Simulation summary

r²SCAN on HSE06 geometries gives a pair made of a Cl-on-C substitution and F in an interstitial position (Cl_C–Fᵢ) in 4H-carborundum [P6₃mc] (4H polytype, charge +1, spin 1/2, on the hexagonal site of C, about C1 symmetry, nucleus: Si with 4 C at 1.87 to 1.90 Å, 3.15 Å from the atom with the most spin) a spin-up minus spin-down electron count in the atom's Voronoi cell of 0.013 electrons. r²SCAN on HSE06 geometries predicts that a pair made of a Sn-on-Hf substitution and a Sr-on-Hf substitution (Sn_Hf–Sr_Hf) in baddeleyite-type hafnium dioxide (charge -1, spin 1/2, about C1 symmetry, nucleus: Hf with 7 O at 1.98 to 2.33 Å, 2.19 Å from the atom with the most spin) (remark: this charge is never the stable one) has a spin-up minus spin-down electron count in the atom's Voronoi cell of -0.013 electrons. PBEsol on HSE06 geometries predicts that a pair made of a W-on-Hf substitution and an O interstitial (W_Hf–Oᵢ) in ordered Hf₀.₅Zr₀.₅O₂ [Pc] (polar orthorhombic phase, Hf and Zr in alternate (001) planes, charge -2, spin 1, about C1 symmetry, nucleus: Hf with 7 O at 2.04 to 2.25 Å, 3.59 Å from the atom with the most spin) has a spin-up minus spin-down electron count in the atom's Voronoi cell of 0.005 electrons. PBEsol on HSE06 geometries gives Tc on Si's site in beta-Si3N4 [P63/m] (charge +2, spin 1/2, about Cs symmetry, nucleus: Si with 4 N at 1.71 to 1.79 Å, 3.16 Å from the atom with the most spin) a spin-up minus spin-down electron count in the atom's Voronoi cell of 0.006 electrons. DD-PBE0 on HSE06 geometries gives Nb on Zr's site next to Si on Zr's site in monoclinic ZrO2 [P21/c] (charge 0, spin 1/2, about C1 symmetry, nucleus: Zr with 7 O at 2.03 to 2.31 Å, 3.94 Å from the atom with the most spin) a spin-up minus spin-down electron count in the atom's Voronoi cell of 0.005 electrons. HSE06 gives a Co-on-Sn substitution (Co_Sn) in cassiterite (tin(IV) oxide) (charge +1, spin 1, about C2v symmetry, nucleus: Sn with 6 O at 2.06 to 2.09 Å, 3.15 Å from the atom with the most spin, mean of 2 alike) (remark: the ground state is unsure) a spin-up minus spin-down electron count in the atom's Voronoi cell of -0.002 electrons, a PAW-sphere s spin population of the atom of -0.001 electrons, a p-projected spin magnetization within the atom's PAW sphere of -0.001 electrons and a d-orbital spin population in the atom's PAW sphere of -0.001 electrons. DD-PBE0 on HSE06 geometries gives S on Si's site next to interstitial H in diamond cubic Si [Fd-3m] (charge 0, spin 1/2, about C3v symmetry, nucleus: Si with 4 Si at 2.35 to 2.36 Å, 3.86 Å from the atom with the most spin, mean of 3 alike) (remark: the cell is far too small for this state) a spin-up minus spin-down electron count in the atom's Voronoi cell of 0.009 electrons. DD-PBE0 on HSE06 geometries gives a pair made of a Ti-on-Hf substitution and an O vacancy (Ti_Hf–V_O) in hafnium(IV) silicate [I4₁/amd] (charge +1, spin 1/2, about Cs symmetry, nucleus: Si with 4 O at 1.63 to 1.65 Å, 3.56 Å from the atom with the most spin) a spin-up minus spin-down electron count in the atom's Voronoi cell of 0.002 electrons. PBEsol on HSE06 geometries gives a vanadium-on-Ga substitution in gallium monoarsenide (charge 0, spin 1, about Td symmetry, nucleus: V with 4 As at 2.47 Å, part of the defect and with the most spin) a spin-up minus spin-down electron count in the atom's Voronoi cell of 2.053 electrons.